DFT results

Crystal, Symmetry, experiment, Method, Result
Br4Mo, C2/m, -, PBEsol+DMFT, largest paramagnetic-state d-shell local moment at long times 0.805 Bohr magnetons; largest instantaneous d-electron local moment 1.879 Bohr magnetons; quasiparticle mass enhancement factor m*/mb 1.654
AuSi2Sr, Cmcm, -, r²SCAN+SOC, mean density of states in a window of roughly ±0.2 eV centred on EF 0.335 states/eV per atom
Ga4ScV2, I4/mmm, -, vdW-DF-cx, mean density of states in a window of roughly ±0.2 eV centred on EF 0.523 states/eV per atom
AgCu3Pb2Te6, P1, -, DFT-r2SCAN, cell volume per atom 31 Å^3/atom
CdGeO6Zn3, R3m, -, evGW0@r²SCAN, calculated Eg (direct) 1.299 eV
AlHfNiPd, P-6m2, -, DFT-HSE06, mean density of states in a window of roughly ±0.2 eV centred on EF 0.440 states/eV per atom
As3Ga2In4N3, P3m1, -, PET-OMat-S (machine-learned potential), "elastic constant C44 27.11 GPa; ν_VRH 0.342; theoretical Vickers hardness (Hv, empirical model) 3.764 GPa; longitudinal wave velocity of the polycrystalline aggregate 4.226 km s⁻¹; polycrystalline shear wave velocity 2.072 km s⁻¹; Debye temperature from elastic constants 252.6 K"
BS, Fmm2, "BS (rhombohedral (r-BS), R-3m): optical gap = 3.1 eV (powder, absorption onset at 400 nm, p-type, UV-vis absorption)", CAM-B3LYP, calculated band-gap energy 6.2 eV